First-principles data

crystal	symmetry	system	theory	remark	result	experiment
InTe (indium monotelluride)	P6_3/mmc, #194	on the lattice of InSe	PBE+D3(BJ)	-	mean distance to the nearest neighbour 2.726 Å; mean distance from the Te site to its 3 nearest neighbours 2.771 Å	-
Zr2LaNaO6	P4/mmm, #123	at 4 GPa	r2SCAN	-	computed band gap 3.73 eV	-
Sc2CuGa8	P4/mmm	-	PET-OMat-S (machine-learned potential)	without LO-TO splitting	top optical phonon 233 cm-1	-
EuSiCO	P3m1, #156	-	SevenNet-l3i5 (machine-learned potential)	-	energy of formation -0.28 eV/atom	-
ZrTi2GeO8	P2	+3% uniaxial strain along [010]	rigid-ion Morse (force field)	-	energy relative to the unstrained cell 7.374 meV/atom; uniaxial stress, positive in tension 6.668 GPa	-
BeSnSe2	R-3m, #166	-	MACE-MPA-0 (machine-learned potential)	-	elastic constant C11 60.29 GPa; elastic constant C12 63.99 GPa; elastic constant C13 45.78 GPa; elastic constant C33 116.9 GPa; elastic constant C44 25.60 GPa	-
In2PAs	P-4m2	-1% biaxial strain in the (100) plane	LDA	-	energy relative to the unstrained cell 2.092 meV/atom; mean in-plane stress, positive in tension -1.273 GPa	-
GaInSbAs	R3m, #160	-	PBE	doubtful: it includes the strain energy of another functional's geometry	energy of formation -0.13 eV/atom	-
Co2RbF7	Cmmm, #65	-	PBE+U	-	net moment 0.00 μB/atom	-
Pb2HfTiO6	P4mm	at 15 GPa	PW91	-	computed smallest direct gap 1.831 eV	-
Bi2Sb2Se3Te3	R3m, #160	-	PBE+D3(BJ)	doubtful: the gap is so narrow that the bands may be inverted	hole mass (harmonic mean over directions) 0.112 m_e	-
GeBiSbTe4	R3m, #160	-	rev-vdW-DF2	-	lattice constant a 4.326 Å; lattice constant c 41.09 Å; density 6.837 g/cm³; mean distance to the nearest neighbour 3.028 Å	-
stishovite (SiO2)	P42/mnm	-	PBEsol	-	lowest optical phonon at the zone centre (negative if imaginary) 216.7 cm⁻¹; mean electronic relative permittivity 3.466; long-wavelength refractive index (mean over directions) 1.862; birefringence (extraordinary less ordinary index) 0.048	refractive index 1.815 (stishovite, at 589 nm, mean over directions), size of the birefringence 0.027 (stishovite, at 589 nm, uniaxial positive); SiO2 (amorphous): electronic permittivity 2.25
cubic barium titanate	-	+2% uniaxial strain along [111], other dimensions held	r2SCAN	-	computed band gap 2.00 eV	unstrained BaTiO3 (Pm-3m): band gap 3.41 eV (thermal gap from high-temperature equilibrium conductivity (above 600 C), conductivity minimum vs PO2)
TiZrSiGe	Pmmm, #47	-	PBEsol	-	volume 16.5 Å³/atom	-
VBGe2	R3m	-	LDA	doubtful: it includes the strain energy of another functional's geometry	energy of formation 0.75 eV/atom	-
GaBPSb	P3m1, #156	+0.8% biaxial strain in the (10-10) plane	LDA	-	lattice constant c 6.274 Å; density 5.136 g/cm³; mean distance to the nearest neighbour 2.141 Å; shortest distance from Sb to its first shell of neighbours 2.286 Å; longest distance from Sb to its first shell of neighbours 2.295 Å; strain normal to the (10-10) plane -0.313 %	-
wurtzite zinc oxide	-	-2% uniaxial strain along [0001]	PBE	doubtful	static permittivity 10.8	unstrained ZnO (P63mc): static permittivity 8.75
Cu3Au7	C2, #5	-1.5% biaxial strain in the (100) plane	PBE	doubtful	energy relative to the unstrained cell 1.867 meV/atom	-
Re2TeMoO12	P4mm	-	SevenNet-0 (machine-learned potential)	-	lowest optical phonon at the zone centre (negative if imaginary) -110.0 cm⁻¹	-
Cs2SiF6 (cesium hexafluorosilicate)	Fm-3m, #225	+2% uniaxial strain along [111]	HSE06	-	computed smallest direct gap 9.378 eV	-
Sn2PbBaO6	Cm, #8	-	r2SCAN	doubtful	hole mass (harmonic mean over directions) 1.414 m_e	-
ZnCdO2	P3m1, #156	-	HSEsol	-	computed band gap 1.37 eV	-
Y2Ge2O5	P-3m1	-	rVV10	-	volume 15.1 Å³/atom	-